| Formula | Symmetry | Functional | Result |
|---|---|---|---|
| Ca₃PN | No. 221 | r²SCAN shifted to the HSE06 gap | refractive index at long wavelengths 2.62; electronic permittivity 6.84; refractive index at 589 nm 2.93; onset of direct absorption at 1 per μm 1.66 eV; calculated onset above band gap 0.04 eV; onset of direct absorption at 10 per μm 2.69 eV |
| C₂₂H₂₆Cd₂N₈O₁₈ | No. 2 | r²SCAN+rVV10 shifted to the HSE06 gap | refractive index at long wavelengths 1.70; electronic permittivity 2.89; refractive index at 589 nm 1.74; birefringence at long wavelengths 0.304; birefringence at 589 nm 0.337; Abbe number 25 |
| ZrMnO₄ | No. 13 | r²SCAN+U shifted to the HSE06 gap | refractive index at long wavelengths 2.40; electronic permittivity 5.77; refractive index at 589 nm 2.51; birefringence at long wavelengths 0.155; birefringence at 589 nm 0.175; Abbe number 16 |
| ZrHg₃Se₂Br₆ | No. 14 | r²SCAN+rVV10 shifted to the HSE06 gap | refractive index at long wavelengths 2.35; electronic permittivity 5.52; refractive index at 589 nm 2.51; birefringence at long wavelengths 0.112; birefringence at 589 nm 0.136; Abbe number 10 |
| C16H16CoN2O4 | P-1 | r²SCAN+rVV10 shifted to the HSE06 gap | refractive index at long wavelengths 1.77; electronic permittivity 3.14; refractive index at 589 nm 1.84; birefringence at long wavelengths 0.357; birefringence at 589 nm 0.467; Abbe number 11 |
| Ba3Sr3Sb2As4 | P-62m | r²SCAN+rVV10 shifted to the HSE06 gap | refractive index at long wavelengths 2.83; electronic permittivity 8.01; refractive index at 589 nm 4.26; birefringence at long wavelengths 0.769; birefringence at 589 nm 3.238; onset of direct absorption at 1 per μm 1.69 eV |
| UHTe₂ | No. 160 | r²SCAN+rVV10 shifted to the HSE06 gap | refractive index at long wavelengths 4.16; electronic permittivity 17.3; refractive index at 589 nm 3.73; birefringence at long wavelengths 0.988; birefringence at 589 nm 0.696; onset of direct absorption at 1 per μm 0.87 eV |
| PdZnTl₂F₆ | No. 123 | r²SCAN shifted to the HSE06 gap | refractive index at long wavelengths 1.90; electronic permittivity 3.61; refractive index at 589 nm 1.97; birefringence at long wavelengths 0.121; birefringence at 589 nm 0.169; Abbe number 16 |
| RbBiTeSe | R3m | r²SCAN+rVV10 shifted to the HSE06 gap | refractive index at long wavelengths 3.14; electronic permittivity 9.86; refractive index at 589 nm 4.13; birefringence at long wavelengths 0.341; birefringence at 589 nm 0.981; onset of direct absorption at 1 per μm 1.99 eV |
| MnAgNaBr₄ | No. 74 | r²SCAN+U+rVV10 shifted to the HSE06 gap | refractive index at long wavelengths 1.87; electronic permittivity 3.50; refractive index at 589 nm 1.92; birefringence at long wavelengths 0.016; birefringence at 589 nm 0.021; Abbe number 26 |
| TbCsTe₄ | No. 125 | r²SCAN+rVV10 shifted to the HSE06 gap | refractive index at long wavelengths 2.97; electronic permittivity 8.79; refractive index at 589 nm 3.97; birefringence at long wavelengths 0.819; birefringence at 589 nm 1.866; onset of direct absorption at 1 per μm 1.94 eV |
| YbCsP₂O₇ | No. 14 | r²SCAN shifted to the HSE06 gap | refractive index at long wavelengths 1.53; electronic permittivity 2.34; refractive index at 589 nm 1.54; birefringence at long wavelengths 0.015; birefringence at 589 nm 0.015; Abbe number 92 |
| Al₂Ru₃Si₃ | No. 2 | r²SCAN shifted to the HSE06 gap | refractive index at long wavelengths 4.40; electronic permittivity 19.4; refractive index at 589 nm 4.71; birefringence at long wavelengths 0.344; birefringence at 589 nm 0.841; onset of direct absorption at 1 per μm 0.62 eV |
| InY₂CsS₄ | No. 187 | r²SCAN+rVV10 shifted to the HSE06 gap | refractive index at long wavelengths 2.44; electronic permittivity 5.95; refractive index at 589 nm 2.62; birefringence at long wavelengths 0.024; birefringence at 589 nm 0.030; onset of direct absorption at 1 per μm 2.89 eV |
| ordered Rb₀.₅Na₀.₅CoCl₄ | No. 1 | r²SCAN+U+rVV10 shifted to the HSE06 gap | refractive index at long wavelengths 1.85; electronic permittivity 3.41; refractive index at 589 nm 1.99; birefringence at long wavelengths 0.007; birefringence at 589 nm 0.023; onset of direct absorption at 1 per μm 2.54 eV |
| Ba5Sb2O10 | Cmc21 | r²SCAN shifted to the HSE06 gap | refractive index at long wavelengths 1.90; electronic permittivity 3.62; refractive index at 589 nm 1.94; birefringence at long wavelengths 0.053; birefringence at 589 nm 0.057; Abbe number 38 |
| Hg₂YKF₈ | No. 47 | r²SCAN shifted to the HSE06 gap | refractive index at long wavelengths 1.61; electronic permittivity 2.61; refractive index at 589 nm 1.63; birefringence at long wavelengths 0.018; birefringence at 589 nm 0.019; Abbe number 46 |
| C20H22AuF6N2O6Sb | P-1 | r²SCAN+rVV10 shifted to the HSE06 gap | refractive index at long wavelengths 1.73; electronic permittivity 2.99; refractive index at 589 nm 1.79; birefringence at long wavelengths 0.467; birefringence at 589 nm 0.562; Abbe number 15 |
| C₃H₃N₃O₂ | No. 14 | r²SCAN+rVV10 shifted to the HSE06 gap | refractive index at long wavelengths 1.85; electronic permittivity 3.44; refractive index at 589 nm 1.94; birefringence at long wavelengths 0.579; birefringence at 589 nm 0.692; Abbe number 11 |
| UAuRbTeSe₂ | No. 63 | r²SCAN+rVV10 shifted to the HSE06 gap | refractive index at long wavelengths 2.65; electronic permittivity 7.04; refractive index at 589 nm 2.85; birefringence at long wavelengths 0.412; birefringence at 589 nm 0.380; onset of direct absorption at 1 per μm 1.66 eV |
| TiNpNaO₆ | No. 163 | r²SCAN shifted to the HSE06 gap+SOC | refractive index at long wavelengths 2.16; electronic permittivity 4.65; refractive index at 589 nm 2.26; birefringence at long wavelengths 0.327; birefringence at 589 nm 0.385; Abbe number 12 |
| CaRb₄F₆ | No. 167 | r²SCAN shifted to the HSE06 gap | refractive index at long wavelengths 1.43; electronic permittivity 2.05; refractive index at 589 nm 1.44; birefringence at long wavelengths 0.004; birefringence at 589 nm 0.004; Abbe number 97 |
| Ta₂TiO₆ | No. 136 | r²SCAN+U shifted to the HSE06 gap | refractive index at long wavelengths 2.92; electronic permittivity 8.52; refractive index at 589 nm 2.35; birefringence at long wavelengths 0.287; birefringence at 589 nm 0.601; onset of direct absorption at 1 per μm 0.94 eV |
| PdK₂TeS | No. 44 | r²SCAN+rVV10 shifted to the HSE06 gap | refractive index at long wavelengths 2.47; electronic permittivity 6.10; refractive index at 589 nm 2.92; birefringence at long wavelengths 0.845; birefringence at 589 nm 1.483; onset of direct absorption at 1 per μm 2.40 eV |
| Ta12WO33 | C2 | r²SCAN shifted to the HSE06 gap | refractive index at long wavelengths 2.06; electronic permittivity 4.25; refractive index at 589 nm 2.12; birefringence at long wavelengths 0.059; birefringence at 589 nm 0.065; Abbe number 28 |
| ordered Mg₀.₂₅Zn₀.₇₅S | No. 215 | r²SCAN shifted to the HSE06 gap | refractive index at long wavelengths 2.20; electronic permittivity 4.85; refractive index at 589 nm 2.28; Abbe number 21; onset of direct absorption at 1 per μm 3.60 eV; calculated onset above band gap 0.02 eV |
| Ce₃Ba₂Se₈ | No. 12 | r²SCAN+rVV10 shifted to the HSE06 gap | refractive index at long wavelengths 2.55; electronic permittivity 6.49; refractive index at 589 nm 3.35; birefringence at long wavelengths 0.183; birefringence at 589 nm 0.537; onset of direct absorption at 1 per μm 1.97 eV |
| In₂CaSe₄ | No. 63 | r²SCAN+rVV10 shifted to the HSE06 gap | refractive index at long wavelengths 3.01; electronic permittivity 9.08; refractive index at 589 nm 3.30; birefringence at long wavelengths 0.195; birefringence at 589 nm 0.502; onset of direct absorption at 1 per μm 1.23 eV |
| ZnCoCr4O8 | F-43m | r²SCAN+U shifted to the HSE06 gap | refractive index at long wavelengths 2.09; electronic permittivity 4.38; refractive index at 589 nm 2.15; Abbe number 29; onset of direct absorption at 1 per μm 4.41 eV; calculated onset above band gap 0.15 eV |
| Na₂Sb₄O₇ | No. 15 | r²SCAN shifted to the HSE06 gap | refractive index at long wavelengths 1.94; electronic permittivity 3.76; refractive index at 589 nm 2.00; birefringence at long wavelengths 0.093; birefringence at 589 nm 0.104; Abbe number 20 |
| Rh₂Ca₃Ge₃O₁₂ | No. 230 | r²SCAN shifted to the HSE06 gap | refractive index at long wavelengths 2.00; electronic permittivity 4.02; refractive index at 589 nm 2.06; Abbe number 25; onset of direct absorption at 1 per μm 3.82 eV; calculated onset above band gap 0.13 eV |
| Mn₂Cs₃Br₇ | No. 139 | r²SCAN+U+rVV10 shifted to the HSE06 gap | refractive index at long wavelengths 1.82; electronic permittivity 3.32; refractive index at 589 nm 1.86; birefringence at long wavelengths 0.001; birefringence at 589 nm 0.003; Abbe number 29 |